Calculated properties

Q: What does MACE-MPA-0 (machine-learned potential) give for V_Ti^{×} in TiSiO4 (C2/m) (pure-element reservoirs, 36-atom supercell)?
A: The formation energy E_f is 10.9 eV.

Task: estimate the MACE-MPA-0+D3(BJ) (machine-learned potential) result for V_In^{×} (site 4 of 5) in ordered InP0.6Sb0.4 (Cm) (pure-element reservoirs, 30-atom supercell).
Answer: formation energy E_f 1.4 eV

Task: estimate the PET-MAD-S 1.6 (machine-learned potential) result for V_Zn^{×} (next to 4 S) in ordered Cd0.25Zn0.75S0.75Se0.25 (P3m1) ((0001) biaxial strain ε = +3% (indexed on the ordered crystal's axes), 32 atoms per cell, elemental reference states).
Answer: formation energy E_f 4.4 eV

Task: estimate the PET-OMat-S (machine-learned potential) result for Pt_Ni^{×} in PtNi2 (Immm) (27-atom cell, Pt-rich growth conditions).
Answer: formation energy E_f 0.0 eV

Task: estimate the optB88-vdW result for B_As^{×} in c-BAs (54-atom cell, B-rich growth conditions) (remark: doubtful: it includes the strain energy of another functional's geometry).
Answer: formation energy E_f 1.8 eV

Q: What does PBEsol give for a neutral H interstitial in A15 Nb3Ge (Pm-3n) (32-atom cell, Ge-rich)?
A: The formation energy E_f is -0.4 eV.

Q: What does PBE+D4 give for a neutral As vacancy (site 1 of 5) in Al8P3As5 (Cm) (32-atom cell, from the pure elements) (remark: doubtful: it includes the strain energy of another functional's geometry)?
A: The formation energy E_f is 4.1 eV.

Q: What does PBEsol give for V_Ge^{×} (next to 4 Si) in ordered Sn0.125Ge0.625Si0.25 (P3m1) (pure-element reservoirs, 32-atom supercell)?
A: The formation energy E_f is 2.3 eV.

Q: What does vdW-DF-C09 give for V_Br^{×} in ordered HfNCl0.5Br0.5 (R3m) (pure-element reservoirs, 24-atom supercell) (remark: doubtful: it includes the strain energy of another functional's geometry)?
A: The formation energy E_f is 3.9 eV.

Q: What does r2SCAN+D4 give for a neutral O interstitial in RbAsF6 (R-3) (24-atom cell, from the pure elements)?
A: The formation energy E_f is 2.5 eV.

Task: estimate the PET-OMat-S (machine-learned potential) result for a neutral Li interstitial in NbP (I41md) (36-atom cell, P-rich).
Answer: formation energy E_f 1.0 eV

Task: estimate the LDA result for a neutral O vacancy (next to 2 Mg and 2 Zr) in Mg2ZrO4 (Imma) (28-atom cell, from the pure elements) (remark: doubtful: it includes the strain energy of another functional's geometry).
Answer: formation energy E_f 7.2 eV

Task: estimate the PBE result for V_B^{×} in TiMn2B6 (R-3m) (pure-element reservoirs, 36-atom supercell).
Answer: formation energy E_f 0.9 eV

Task: estimate the PW91 result for V_As^{×} (next to 4 Al) in ordered Ga0.2Al0.8As (Imm2) (pure-element reservoirs, 30-atom supercell) (remark: doubtful: it includes the strain energy of another functional's geometry).
Answer: formation energy E_f 3.8 eV

Task: estimate the MACE-MPA-0 (machine-learned potential) result for Pd_P^{×} in BaPd2PAs (P4/mmm) (pure-element reservoirs, 30-atom supercell).
Answer: formation energy E_f 0.6 eV

Q: What does r2SCAN give for V_S^{×} in ordered ZnSe0.25S0.75 (P-43m) (pure-element reservoirs, 32-atom supercell)?
A: The formation energy E_f is 4.2 eV.

Task: estimate the MACE-MPA-0+D3(BJ) (machine-learned potential) result for Li_i^{×} in ordered Sn0.2Si0.8C (P3m1) (pure-element reservoirs, 30-atom supercell).
Answer: formation energy E_f 1.1 eV

Q: What does PBE give for H_i^{×} in HfW5N6 (P-31m) (pure-element reservoirs, 36-atom supercell)?
A: The formation energy E_f is 1.8 eV.

Task: estimate the PBE result for V_Ge^{×} (site 4 of 4) in ordered Ge0.4Si0.6 (Imm2) (30-atom cell, Ge-rich growth conditions).
Answer: formation energy E_f 3.0 eV

Q: What does LDA give for W_Te^{×} (next to 3 Nb) in NbWTe4 (P-6m2) (pure-element reservoirs, 24-atom supercell) (remark: doubtful: it includes the strain energy of another functional's geometry)?
A: The formation energy E_f is 3.9 eV.

Q: What does PW91 give for V_As^{×} (site 4 of 4) in ordered Ga0.75Al0.25As (P1) (+1% equibiaxial strain in (001) ∥ cubic {311}, supercell size: 32 atoms, pure elemental reservoirs) (remark: doubtful: it includes the strain energy of another functional's geometry)?
A: The formation energy E_f is 3.1 eV.

Task: estimate the PBEsol result for a neutral In vacancy (site 2 of 3) in In3Ga2P3As2 (Imm2) (30-atom cell, from the pure elements) (remark: doubtful: it includes the strain energy of another functional's geometry).
Answer: formation energy E_f 2.8 eV

Q: What does PBE give for Cr_Fe^{×} in CrFeB4 (P-6m2) (pure-element reservoirs, 24-atom supercell) (remark: doubtful: it includes the strain energy of another functional's geometry)?
A: The formation energy E_f is 0.1 eV.

Task: estimate the r2SCAN result for a neutral N-on-C antisite in Nb3CN2 (P-6m2) (24-atom cell, from the pure elements).
Answer: formation energy E_f -2.1 eV

Q: What does PET-OMAD-S (machine-learned potential) give for Nb_Pd^{×} (site 2 of 2) in alpha-NbPd3 (36-atom cell, Nb-rich growth conditions)?
A: The formation energy E_f is 0.6 eV.

Q: What does PET-OMat-S (machine-learned potential) give for V_Si^{×} (site 2 of 4) in SnSi2Ge3 (P3m1) (pure-element reservoirs, 48-atom supercell)?
A: The formation energy E_f is 2.6 eV.

Task: estimate the SevenNet-0 (machine-learned potential) result for O_i^{×} in paramelaconite (Cu4O3) (28-atom cell, Cu-rich growth conditions).
Answer: formation energy E_f 1.0 eV

Task: estimate the PBEsol result for Zr_Pb^{×} in Hf2ZrMoPb2 (C2/m) (pure-element reservoirs, 36-atom supercell).
Answer: formation energy E_f 1.5 eV

Task: estimate the r2SCAN result for V_N^{×} (site 5 of 6) in Ga5InN6 (P3m1) (pure-element reservoirs, 48-atom supercell).
Answer: formation energy E_f 3.8 eV

Q: What does r2SCAN give for V_S^{×} in defect chalcopyrite CdAl2S4 (pure-element reservoirs, 35-atom supercell) (remark: doubtful: it includes the strain energy of another functional's geometry)?
A: The formation energy E_f is 3.5 eV.

Task: estimate the SevenNet-l3i5 (machine-learned potential) result for V_O^{×} (next to 4 Mg and 2 Zn) in ordered Mg0.8Zn0.2O (I4/m) (pure-element reservoirs, 40-atom supercell).
Answer: formation energy E_f 5.4 eV

Task: estimate the LDA result for Sb_As^{×} (next to 3 Ga and 1 In) in ordered In0.25Ga0.75As0.5Sb0.5 (P3m1) (+1.6% biaxial (0001) strain, 32-atom supercell, elemental reference states) (remark: doubtful: it includes the strain energy of another functional's geometry).
Answer: formation energy E_f -0.2 eV